First-principles data

Crystal	Space group	Method	Density of electronic states g(E) within roughly 0.4 eV on either side of the Fermi level [states/eV per atom]	VRH shear modulus G [GPa]	VRH-averaged elastic modulus E [GPa]	Highest Gamma-point phonon wavenumber of the calculated cell [1/cm]	Poisson's ratio (Hill)	Speed of sound (longitudinal, polycrystalline) [km s⁻¹]
tetragonal ScTaAu₈ intermetallic	P4/m	DFT-PBEsol	0.382	50.70	138.8	228.5	0.368	3.721